| formula | space group | functional | result | measured |
|---|---|---|---|---|
| SrPb2HgF8 | Pmmm | r²SCAN shifted to the HSE06 gap | index of refraction along a at a wavelength of 589 nm 1.75; refractive index along the b axis at 589 nm 1.76; refractive index for 589 nm light polarised parallel to the c-axis 1.75 | - |
| BaAgCuS2 | Cmme, #67 | r²SCAN shifted to the HSE06 gap | index of refraction along a at a wavelength of 589 nm 2.64; refractive index along the b axis at 589 nm 2.89; refractive index for 589 nm light polarised parallel to the c-axis 2.67 | - |
| Zn2InCr3S8 | R-3m, #166 | r²SCAN shifted to the HSE06 gap | n⊥c (λ = 589 nm) 2.97; refractive index for 589 nm light polarised parallel to the c-axis 2.92 | - |
| Ba2SrReO6 | R-3, #148 | r²SCAN shifted to the HSE06 gap | n⊥c (λ = 589 nm) 0.36; refractive index for 589 nm light polarised parallel to the c-axis 0.02 | - |
| BaSb2S4 | Cmcm, #63 | r²SCAN+rVV10 shifted to the HSE06 gap | index of refraction along a at a wavelength of 589 nm 4.17; refractive index along the b axis at 589 nm 4.00; refractive index for 589 nm light polarised parallel to the c-axis 4.42 | - |
| C16H15N3O5 | P-1, #2 | r²SCAN+rVV10 shifted to the HSE06 gap | refractive index (589 nm, 46° from c) 1.71; real part of the refractive index at 589 nm with the electric field 41° off the a axis 1.76; index of refraction at 589 nm along a principal axis tilted 16° from b 1.96 | - |
| ordered SnSe0.75S0.25 | Pm, #6 | r²SCAN+rVV10 shifted to the HSE06 gap | real part of the refractive index at 589 nm with the electric field 7° off the a axis 4.73; refractive index (589 nm, nearly ⊥ ab plane) 5.50; refractive index along the b axis at 589 nm 5.50 | - |
| ThP2N4 | C2, #5 | r²SCAN shifted to the HSE06 gap | real part of the refractive index at 589 nm with the electric field 52° off the a axis 2.47; refractive index along the b axis at 589 nm 2.56; refractive index (589 nm, 21° from c) 2.63 | - |
| Gd2GeO5 | C2/c, #15 | r²SCAN shifted to the HSE06 gap | refractive index along the b axis at 589 nm 1.87; real part of the refractive index at 589 nm with the electric field 58° off the a axis 1.89; refractive index (589 nm, 27° from c) 1.90 | Gd2GeO5 (P21/c): refractive index 1.941 |
| KGaF4 | Cmcm, #63 | r²SCAN shifted to the HSE06 gap | index of refraction along a at a wavelength of 589 nm 1.41; refractive index along the b axis at 589 nm 1.42; refractive index for 589 nm light polarised parallel to the c-axis 1.41 | - |
| BiIn3Se6 | P2_1/m, #11 | r²SCAN+rVV10 shifted to the HSE06 gap | real part of the refractive index at 589 nm with the electric field 19° off the a axis 3.91; refractive index (589 nm, 21° from c) 4.15; refractive index along the b axis at 589 nm 4.15 | - |
| Rb3CuNi2F9 | C2/m, #12 | r²SCAN+U shifted to the HSE06 gap | real part of the refractive index at 589 nm with the electric field 35° off the a axis 1.51; refractive index along the b axis at 589 nm 1.55; refractive index (589 nm, 38° from c) 1.55 | - |